Computed values

## LaHg3Al in I4mm, on the lattice of LaZn3Al
PBEsol results
density of electronic states g(E) within roughly 0.2 eV on either side of the Fermi level: 0.372 states/eV per atom

## Nb$_2$W$_2$RuC$_5$ in #156
PBEsol results
electron-phonon resistivity at 300 K: 34 micro-ohm cm

## YLuVAsO$_8$ in #119
SevenNet-l3i5 (machine-learned potential) results
cell volume per atom: 13 Å^3/atom

## KNaTa$_2$O$_6$ in #225, (001)-plane biaxial strain: -1.5%
PBEsol results
remark: without LO-TO splitting
ω$_{max}$(Γ): 991 1/cm

## K$_2$O in #136
WC results
calculated band-gap energy: 0.8 eV

## Zr2Ru3In in P4/mmm
HSE06 results
density of electronic states g(E) within roughly 0.2 eV on either side of the Fermi level: 0.325 states/eV per atom

## zincblende MgSe in #216, (110)-plane biaxial strain: -1.5%
PBEsol results
remark: without LO-TO splitting
ω$_{max}$(Γ): 278 1/cm

## MgPbCdCuTe$_4$ in #10
r²SCAN results
lowest q = 0 optical phonon frequency ν$_{opt}$ (minus sign if imaginary): -78.82 1/cm